According to DFT (r2SCAN), the (310) surface of Ni2GeO4 in Fd-3m has an E_surf of 1.9 J m-2. At the the study of adsorption in HSE06 (starting from r2SCAN's structures) level, the (001) surface of KNaGdTaO5 in P4/nmm shows a HSE06 adsorption energy of OH of 2.28 eV.